According to RPBE, a single Nb self-diffusion hop by the vacancy mechanism in Nb (Im-3m) (jump vector (0.5, 0.5, 0.5) in fractional coordinates, jump length 2.86 Å) (remark: not checked against measurements) has a migration barrier of 0.58 eV.
At the r2SCAN meta-GGA level, the jump of one solute W atom into a neighboring Ru vacancy in Ru (P63/mmc) (2.7 Å jump with fractional vector 1, 1, 0) (remark: not checked against measurements) shows a migration barrier of 2.17 eV.